Simulation summary

| Formula | Symmetry | System | Theory | Remark | Result |
|---|---|---|---|---|---|
| La4C2Br5 | Immm | r2SCAN structure, axes a < b < c | r2SCAN + SOC | without dispersion, so weakly bound layers or chains may lie too far apart | specific Sharvin conductance, (111) plane 0.172 ×10¹⁵ S/m² |
| Si<sub>40</sub>C<sub>44</sub>H<sub>60</sub> model of a-SiC:H at 42 at% H | - | one CH4 molecule, at one cell's bottleneck, in a ring of 9 Si and 9 C atoms, centred 1.53 Å from the nearest atom of the undisturbed glass, closest contact H to H 1.67 Å, at the transition state | r2SCAN+rVV10 | the glass is a bond-switching model | 7th largest harmonic wavenumber of the guest species with the host immobilized 1360 cm⁻¹; 8th largest harmonic wavenumber of the guest species with the host immobilized 1340 cm⁻¹; 9th largest harmonic wavenumber of the guest species with the host immobilized 1300 cm⁻¹; 10th largest harmonic wavenumber of the guest species with the host immobilized 610 cm⁻¹; 11th largest harmonic wavenumber of the guest species with the host immobilized 490 cm⁻¹; 12th largest harmonic wavenumber of the guest species with the host immobilized 400 cm⁻¹ |